We ran HISS on Sb on Si's site in α-quartz SiO2 (space group P3221) (net spin 0 μB at charge +1 and 1 μB at charge 0) and found that its generalized coordinate change ΔQ, charge states +1/0 is 6.02 amu^½ Å and its maximum displacement of any atom between the q = +1 and q = 0 geometries is 0.72 Å.

When the O vacancy (V_O) in monoclinic HZO (space group Pc) (on the O site with 2 Hf + 2 Zr neighbours at a mean 2.19 Å, net spin 0 μB at charge 0 and 1 μB at charge -1, in a metastable form at charge 0) is calculated with r2SCAN, the generalized coordinate change ΔQ, charge states 0/-1 is 2.06 amu^½ Å and the maximum displacement of any atom between the q = 0 and q = -1 geometries is 0.12 Å.

We ran HSE06 on a Fe-for-Hf substitution (Fe_Hf) in m-hafnium oxide (net spin 5 μB at charge -1 and 4 μB at charge -2) and found that its generalized coordinate change ΔQ, charge states -1/-2 is 1.55 amu^½ Å and its maximum displacement of any atom between the q = -1 and q = -2 geometries is 0.15 Å.

When Ru on Zr's site in monoclinic ZrO2 (space group P21/c) (net spin 2 μB at charge +2 and 3 μB at charge +1) is calculated with HISS (remark: the spin is unsure), the generalized coordinate change ΔQ, charge states +2/+1 is 4.18 amu^½ Å and the maximum displacement of any atom between the q = +2 and q = +1 geometries is 0.50 Å.

We ran r2SCAN on vanadium in an interstitial position in diamond-cubic germanium (net spin 3 μB at charge +2 and 4 μB at charge +1) and found that its generalized coordinate change ΔQ, charge states +2/+1 is 0.62 amu^½ Å and its maximum displacement of any atom between the q = +2 and q = +1 geometries is 0.01 Å.

When substitutional Ti (Ti_Si) in diamond cubic silicon (space group Fd-3m) (net spin 0 μB at charge 0 and 1 μB at charge -1) is calculated with r2SCAN (remark: one charge would lose its carrier to a band), the generalized coordinate change ΔQ, charge states 0/-1 is 0.54 amu^½ Å and the maximum displacement of any atom between the q = 0 and q = -1 geometries is 0.02 Å.

When the Si vacancy (V_Si) in beta-silicon nitride (net spin 0 μB at charge -2 and 1 μB at charge -3) is calculated with DD-r2SCAN, the generalized coordinate change ΔQ, charge states -2/-3 is 4.10 amu^½ Å and the maximum displacement of any atom between the q = -2 and q = -3 geometries is 0.90 Å.

When a defect pair of a Si-for-Ga substitution and the O vacancy (Si_Ga–V_O) in monoclinic IGZO (space group P2/m) (with its cations ordered, on the O site with 1 Ga + 3 In neighbours at a mean 2.15 Å, net spin 1 μB at charge +2 and 0 μB at charge +1, in a metastable form at charge +1) is calculated with HSE06 (remark: one charge is never the lowest (negative U); the pair isn't bound at some charges), the generalized coordinate change ΔQ, charge states +2/+1 is 3.83 amu^½ Å and the maximum displacement of any atom between the q = +2 and q = +1 geometries is 0.21 Å.

When the O vacancy (V_O) in hexagonal lanthanum oxide (on the O site with 4 La neighbours at a mean 2.39 Å, net spin 0 μB at charge +2 and 1 μB at charge +1, in a metastable form at charge +1) is calculated with DD-r2SCAN, the generalized coordinate change ΔQ, charge states +2/+1 is 3.69 amu^½ Å and the maximum displacement of any atom between the q = +2 and q = +1 geometries is 0.20 Å.

When Cu on Ga's site in wurtzite GaN (space group P63mc) (net spin 3 μB at charge +1 and 2 μB at charge 0) is calculated with r2SCAN, the generalized coordinate change ΔQ, charge states +1/0 is 1.14 amu^½ Å and the maximum displacement of any atom between the q = +1 and q = 0 geometries is 0.07 Å.

We ran HSE06 on interstitial C in 4H-SiC (space group P63mc) (net spin 2 μB at charge 0 and 1 μB at charge -1, in a metastable form at charge 0) and found that its generalized coordinate change ΔQ, charge states 0/-1 is 2.25 amu^½ Å and its maximum displacement of any atom between the q = 0 and q = -1 geometries is 0.36 Å.

When near-interface oxygen vacancy in a-HfO2/a-Al2O3 (4.2 Å into the amorphous Al2O3 from interface 2, at a site bonded to 3 Al) is calculated with HSE06 (remark: one site in one model; a nearby site is lower; a lower state of another sort isn't counted; a lower structure may be missing; this method missed its lab check; includes rebonding), the offset ΔQ of the potential energy minima in the configuration coordinate diagram, +2/0 is 15.9 amu^½ Å.